Crystal  Case  Method  Remark  Result
amorphous HfO2 with 6.7 OH per nm²  reaction C8H11O3Si* + H2O → C8H12O3Si + OH* at a full inhibitor layer of trimethoxy(phenyl)silane (bound by SiPh(OMe)3 + H* → SiC8H11O2* + CH4O; 2.5 per nm²), 1.19 nm² cell  r2SCAN+rVV10  this method missed its lab check on layers' densities and losses; a higher saddle may lie on the way; an unconfirmed saddle; one patch of a glass that a learned potential made  activation barrier (from the adsorbed state) 1.09 eV; transition-state energy (relative to the separated reactants) 0.28 eV
clean TiN(100)  Mo(CO)6 adsorbed on a full inhibitor layer of hexafluoroacetylacetone (enol) (bound by Hhfac → C5HO2F6* + ½ H2; 2.8 per nm²), at a gas pressure of 10 Pa, in a 1.78 nm² simulation cell  transition-state theory on optB88-vdW//r2SCAN+rVV10  not checked against measurements; its electronic state is in doubt; with estimated vibrations  log10 of the equilibrium fractional coverage by the intact molecule, ignoring reactions (250 °C) -8.2
amorphous SiO2 with 4.1 OH/nm²  reaction C10H23OSi* + H* → C10H24OSi at a full inhibitor layer of (dimethylamino)dimethyl(octyl)silane (bound by SiMe2(nOct)(NMe2) + H* → SiC10H23* + C2H7N; 2.8 per nm²), 1.45 nm² supercell  transition-state theory on r2SCAN+rVV10  this method missed its lab check on layers' densities and losses; a higher saddle may lie on the way; an unconfirmed saddle; one patch of a glass that a learned potential made; the slab has a lower form; with estimated vibrations  Arrhenius activation energy of the forward reaction (250 °C) 1.82 eV; log10 of the prefactor of the forward reaction in s⁻¹ (250 °C) 13.5; log10 of the rate constant of the forward reaction in s⁻¹ (250 °C) -4.1; log10 of the reverse rate constant in s⁻¹ (250 °C) 12.6
bare Cu(111)  reaction Ru(tmm)(CO)3 → Ru(tmm)(CO)2* + CO* (Ru(tmm)(CO)3 = tricarbonyl(trimethylenemethane)ruthenium) at a full inhibitor layer of 1,2,4-triazole (bound by triazole → C2H2N3* + ½ H2; 5.4 per nm²), less one molecule per cell,, 1.48 nm² cell, gas at 10 Pa  transition-state theory on rev-vdW-DF2//r2SCAN+rVV10  not checked against measurements; a spectator ligand has slipped on or left its metal; from a constrained structure, not a true saddle; the inhibitors move aside, over an unknown barrier; the product can fall back, so it assumes a further step that takes 1 s; with estimated vibrations  log10 of the net rate per site in s⁻¹, ignoring competing reactions (150 °C) -26.0; log10 of the net rate per site in s⁻¹, ignoring competing reactions (250 °C) -23.5; log10 of the net rate per site in s⁻¹, ignoring competing reactions (350 °C) -21.9
clean (110) facet of W  reaction Mo(NtBu)2(NMe2)2 → Mo(NtBu)2(NMe2)* + NMe2* (Mo(NtBu)2(NMe2)2 = bis(tert-butylimido)bis(dimethylamido)molybdenum) at a full inhibitor layer of butanethiol (bound by BuSH → C4H9S* + ½ H2; 6.1 per nm²), less one molecule per cell,, 1.48 nm² supercell  r2SCAN+rVV10  not checked against measurements; a surface atom is drawn up, over an unknown barrier; from a constrained structure, not a true saddle; the reference layer relaxed to a lower form  transition-state energy (relative to the separated reactants) 5.76 eV; activation barrier (from the adsorbed state) 6.52 eV; shift of the transition-state energy by the inhibitor (inhibited less uninhibited surface, each at its best site) 11.20 eV
clean (0001) facet of Ru  reaction RuO4 → RuO3* + O* at a full inhibitor layer of butanoic acid (bound by nPrCOOH → C4H7O2* + ½ H2; 6.3 per nm²), less one molecule per cell,, at a gas pressure of 10 Pa, in a 1.57 nm² simulation cell  transition-state theory on r2SCAN+rVV10  not checked against measurements; from a constrained structure, not a true saddle; the adsorbed precursor is ionized, so this holds only at about one per cell; the inhibitors move aside, over an unknown barrier; the rate leaves out the wait in a deeper state, so may be far too fast; the top may be a constrained point on the way into the layer; with estimated vibrations  Arrhenius activation energy of the reaction from the adsorbed state (250 °C) 0.59 eV; log10 of the prefactor of the reaction from the adsorbed state in s⁻¹ (250 °C) 12.1; log10 of the rate constant of the reaction from the adsorbed state in s⁻¹ (250 °C) 6.4
Si0.5Ge0.5(100)-(2×1), with one H on each dimer atom  reaction Si-H* + MoOCl4 → Si-Cl* + MoHOCl3, 1.22 nm² cell, gas at 10 Pa  transition-state theory on optB88-vdW//r2SCAN+rVV10  r2SCAN+rVV10 missed its lab check on sticking probabilities; a higher saddle may lie on the way; a lower path may exist; an electron probably moves on adsorption; one random arrangement of the alloy  log10 of the net rate per site in s⁻¹, ignoring competing reactions (150 °C) -0.4; log10 of the net rate per site in s⁻¹, ignoring competing reactions (250 °C) -0.5; log10 of the net rate per site in s⁻¹, ignoring competing reactions (350 °C) -0.5; log10 of the net rate per site in s⁻¹, ignoring competing reactions (450 °C) -0.5
hexagonal La2O3(0001) surface with a hydroxyl density of 10.0 OH/nm²  bis(ethylcyclopentadienyl)ruthenium adsorbed on a full inhibitor layer of aniline (bound by aniline + OH* → C6H6N* + H2O; 3.3 per nm²), less one molecule per cell,, 1.20 nm² supercell  HSE06-D3(BJ)//r2SCAN+rVV10  not checked against measurements; the slab has a lower form; the surface has many forms, and lower ones may exist  molecular adsorption energy (negative if bound) -1.06 eV
bare Mo(110)  H2 adsorbed on a full inhibitor layer of trimethylamine (bound by NMe3 → C3H8N* + ½ H2; 3.3 per nm²), 1.54 nm² cell, gas at 10 Pa  transition-state theory on optB88-vdW//r2SCAN+rVV10  r2SCAN+rVV10 missed its lab check on layers' densities and losses  log10 of the equilibrium fractional coverage by the intact molecule, ignoring reactions (250 °C) -7.3
bare NiAl(110)  reaction Ru(tmm)(CO)3 → C7H5O3Ru* + H* (by C-H scission; Ru(tmm)(CO)3 = tricarbonyl(trimethylenemethane)ruthenium), 0.92 nm² cell  optB88-vdW//r2SCAN+rVV10  not checked against measurements  reaction energy (from the separated reactants to the adsorbed products, with the surface annealed) -0.65 eV